Formula  Space group  Method  Remark  Result
tetragonal TaMn$_5$Al$_4$  P4/mmm  DFT (r2SCAN)  -  largest sphere-integrated spin magnetic moment 3.48 μ_B
monoclinic V(PO$_4$)(OH)  C2/c  r2SCAN+U shifted to the HSE06 gap  -  refractive index in the long-wavelength limit 1.98; high-frequency dielectric constant 3.92; real refractive index (589 nm) 2.06; long-wavelength birefringence 0.128; birefringence at a wavelength of 589 nm 0.157; reciprocal dispersive power 15
Ba2Au7As  P-4m2  DFT (r2SCAN)  -  color coordinate L* 79; colour parameter a* 0.00; CIE b* 3; CIELAB chroma C* 3
tetragonal MnPd$_9$Bi$_2$  P4/mmm  DFT (r2SCAN)  -  density of electronic states at ε$_F$ 0.23 per eV per atom
tetragonal MnRh$_2$Pt  I$\bar{4}$m2  DFT (r2SCAN)  -  Drude plasma frequency 4.24 eV; root-mean-square Fermi velocity 3.56 ×10⁵ m/s; electrical resistivity times electron MFP 11.3 ×10⁻¹⁶ Ω m²; lowest plasma frequency ω$_p$ 3.11 eV; maximum plasma frequency 4.70 eV; electrical resistivity times electron mean free path (ρ·λ) for transport along the best axis 9.76 ×10⁻¹⁶ Ω m²
trigonal MnIr$_3$Al$_2$  P$\bar{3}$m1  DFT (r2SCAN)  -  mean atomic volume 13.6 Å³/atom
monoclinic Nb$_6$P$_2$N  C2/m  DFT (r2SCAN)  metallic, and in good metals electrons carry most of the heat  K/G 2.05; longitudinal wave velocity 6.84 km/s; transverse sound velocity 3.71 km/s; average sound speed v$_{avg}$ 4.14 km/s; Debye temp. 500 K; minimum lattice thermal conductivity 1.3 W m-1 K-1
monoclinic gadolinium zirconate  C2/m  DFT (r2SCAN)  -  electron effective mass perpendicular to the ab plane 0.57 m_e; m$_e$*[010] 0.60 m_e; effective mass of electrons along the crystallographic a axis 0.65 m_e
monoclinic LaY$_2$ScP$_4$  P2/m  DFT (r2SCAN)  -  shear modulus G 58.2 GPa; Young's modulus 143 GPa; Poisson's ratio ν 0.23; volumetric mass density 4.34 g cm⁻³; bulk modulus B 86.8 GPa; A$_U$ 0.38
monoclinic Ni$_5$Cu$_5$Zn$_2$  C2/m  DFT (r2SCAN)  -  Ni 3d orbital occupancy per atom 9.0; mean energy of the filled nickel 3d states measured from the Fermi level -1.49 eV; Cu 3d orbital occupancy per atom 9.8; mean energy of the filled copper 3d states measured from the Fermi level -3.09 eV; Zn 3d orbital occupancy per atom 10; mean energy of the filled zinc 3d states measured from the Fermi level -7.55 eV
SrGa7  C2/m  DFT (r2SCAN)  -  mean atomic volume 21.1 Å³/atom
ZrGa2Al3  C2/c  DFT (r2SCAN)  -  (ρλ)_max (worst transport axis) 23.4 ×10⁻¹⁶ Ω m²
orthorhombic Ti$_4$Ir$_3$Pd  Pmma  DFT (r2SCAN)  -  mean atomic volume 15.0 Å³/atom
ErRe2  P63/mmc  DFT (r2SCAN)  -  density of electronic states at ε$_F$ 0.70 per eV per atom
triclinic Ba$_6$Mg$_{11}$F$_{34}$  P$\bar{1}$  DFT (r2SCAN)  -  Mg–F nearest-neighbor distance 1.93 Å; Ba–F nearest-neighbor distance 2.59 Å
orthorhombic cobalt(II) hydrogencyanamide  Pnnm  DFT (r2SCAN)  -  K/G 2.24; longitudinal wave velocity 4.70 km/s; transverse sound velocity 2.49 km/s; average sound speed v$_{avg}$ 2.78 km/s; Debye temp. 381 K; minimum lattice thermal conductivity 1.1 W m-1 K-1
trigonal Pu$_2$H$_3$Cl  P$\bar{3}$m1  DFT (r2SCAN)  -  average interband ε₂ between 800 and 2500 nm 7.6
BaZn2(SeO3)2Cl2  R-3m  DFT (r2SCAN)  -  ΔH$_f$ -1.61 eV per atom
Ca2YZn3  P4/mmm  DFT (r2SCAN)  -  volume-normalised absorption cross-section of a small spherical particle in water over 400–700 nm 24 μm²/μm³; volume-normalised absorption cross-section of a small spherical particle in water over 700–1350 nm 8.4 μm²/μm³
rhombohedral BiScTe$_3$  R3m  r2SCAN+rVV10 shifted to the HSE06 gap  -  computed absorption threshold measured from the band-gap energy 0.15 eV; direct absorption onset at α = 10 μm⁻¹ 1.70 eV; linear absorption coefficient (direct transitions, 589 nm) 35 per μm; ideal solar cell efficiency for a 0.5 μm thick absorber with direct absorption only 28.2 %
monoclinic V$_8$MoRu$_2$  C2/m  DFT (r2SCAN)  -  imaginary dielectric function ε$_2$ (interband only) at 3 eV 28; imaginary dielectric function ε$_2$ (interband only) at 5 eV 11
AgTe3I  Pmna  r2SCAN+rVV10  -  Bader volume averaged over Ag sites 22.5 Å³; Bader volume averaged over Te sites 35.5 Å³; Bader volume averaged over I sites 41.6 Å³
tetragonal Hf$_3$Au$_4$  I4/mmm  DFT (r2SCAN)  -  density of states at the Fermi level with spin-orbit coupling 0.33 per eV per atom
hexagonal Ca$_2$Co$_{12}$P$_7$  P$\bar{6}$  DFT (r2SCAN)  -  B$_0$ 183 GPa
Y3SnN  Cmcm  DFT (r2SCAN)  -  Y 4d orbital occupancy per atom 1.9; mean energy of the filled yttrium 4d states measured from the Fermi level -2.15 eV; Sn 5s orbital occupancy per atom 1.4; mean energy of the filled tin 5s states measured from the Fermi level -7.73 eV; Sn 5p orbital occupancy per atom 3.1; mean energy of the filled tin 5p states measured from the Fermi level -2.33 eV
Ba2Au5Zn5  Pmmm  DFT (r2SCAN)  -  Drude plasma frequency 5.04 eV; root-mean-square Fermi velocity 7.13 ×10⁵ m/s; electrical resistivity times electron MFP 16.0 ×10⁻¹⁶ Ω m²; lowest plasma frequency ω$_p$ 3.82 eV; maximum plasma frequency 6.67 eV; electrical resistivity times electron mean free path (ρ·λ) for transport along the best axis 9.95 ×10⁻¹⁶ Ω m²
NbRhGe  P-6m2  DFT (r2SCAN)  -  Ge 4p orbital occupancy per atom 2.8; mean energy of the filled germanium 4p states measured from the Fermi level -4.09 eV
Sc4ZrN5  Immm  DFT (r2SCAN)  -  C$_{11}$ 457 GPa; C$_{12}$ 110 GPa; C$_{13}$ 102 GPa; C$_{22}$ 460 GPa; C$_{23}$ 112 GPa; C$_{33}$ 451 GPa
rhombohedral CaLaPS  R3m  hybrid DFT (HSE06)  -  computed lowest direct bandgap 1.82 eV; computed SOC-corrected band gap 1.42 eV
tetragonal Ta$_4$Zn$_5$  I4/mmm  DFT (r2SCAN)  -  bare Drude plasma energy 4.64 eV; unscreened plasma energy (minimum over polarisation directions) 3.52 eV; energy of the lowest plasmon mode 17.92 eV; total solar absorptance of an opaque surface 45 %; visible light transmittance of a 10 nm film 24 %; hyperbolic spectral bandwidth Δ(ħω) 0.00 eV
cubic InRh$_4$Te$_8$  F$\bar{4}$3m  r2SCAN+rVV10  -  Bader volume averaged over In sites 25.7 Å³; Bader volume averaged over Rh sites 18.0 Å³; Bader volume averaged over Te sites 32.9 Å³
trirutile-type lithium hexafluoromolybdate(IV)  -  r2SCAN+U  -  m$_h$ (∥ ab) 13 m_e; m$_h$* (∥ c) 7.4 m_e